Computed values

Formula & Symmetry & System & Theory & Remark & Surface energy σ [J/m²] & experiment \\
\hline
tetragonal FeCoPd & No. 107 & (110)-oriented surface, 9.7 Å thick & DFT-PBEsol & - & 2.2 & - \\
4H hexagonal metallic silver & - & (0001)-oriented surface, 16.9 Å thick & WC & doubtful: it includes the strain energy of another functional's geometry & 1.0 & Ag (Fm-3m): mean surface energy = 1.14 J/m² (crystal-vapor) \\
rhombohedral ordered Ba0.5Ca0.5F2 & No. 166 & (11-20)-oriented surface, 4.1 Å thick & PW91 & doubtful: it includes the strain energy of another functional's geometry & 0.3 & - \\
Pt2Si & I4/mmm & (100) surface, 5.9 Å film & DFT (LDA) & doubtful: it includes the strain energy of another functional's geometry & 1.9 & - \\
Cs2ClBr & R-3m & (10-10) surface, 4.4 Å film & r2SCAN+SOC & doubtful: it includes the strain energy of another functional's geometry & 0.2 & - \\
trigonal Cu2ZrP2 & No. 164 & (0001)-oriented surface, 12.2 Å thick & LDA (VWN) & doubtful: it includes the strain energy of another functional's geometry & 0.9 & - \\
hexagonal germanium(IV) oxide & - & (0001)-oriented surface, 7.6 Å thick & DFT-PBE & doubtful: it includes the strain energy of another functional's geometry & 0.8 & - \\
tetragonal Ta2Ga3 & No. 83 & (100)-oriented surface, 15.8 Å thick & DFT-PBEsol & - & 2.0 & - \\
tetragonal Ga2AlPAs2 & No. 119 & (100)-oriented surface, 5.9 Å thick & DFT-r2SCAN & doubtful: it includes the strain energy of another functional's geometry & 0.9 & - \\
monoclinic SiO2 (silicon(IV) oxide) & No. 9 & (010)-oriented surface, 4.4 Å thick & PET-MAD-S 1.6 (machine-learned potential) & - & 0.6 & SiO2 (amorphous): mean surface energy = 0.26 J/m² (296 K, total surface energy (enthalpy), heat of solution) \\
orthorhombic TiNiGe & No. 62 & (001)-oriented surface, 10.6 Å thick & SevenNet-l3i5 (machine-learned potential) & - & 1.8 & - \\
trigonal Cr2NCl & No. 156 & (11-20)-oriented surface, 9.4 Å thick & DFT-PBEsol & doubtful & 1.0 & - \\
rutile vanadium(IV) oxide & No. 136 & (100)-oriented surface, 4.5 Å thick & DFT-PBE & doubtful: it includes the strain energy of another functional's geometry & 0.7 & - \\
rhombohedral Pb2CGe & No. 160 & (11-20)-oriented surface, 8.1 Å thick & DFT-PBEsol & doubtful: the cells may differ in a second way, such as a distortion that only some of them made, so their differences needn't come from the stated change & 0.0 & - \\
antifluorite dilithium selenide & - & (111)-oriented surface, 13.7 Å thick & PET-OMat-S (machine-learned potential) & - & 0.3 & - \\
tetragonal AgO4I & No. 121 & (110)-oriented surface, 11.1 Å thick & SevenNet-l3i5 (machine-learned potential) & - & 0.0 & - \\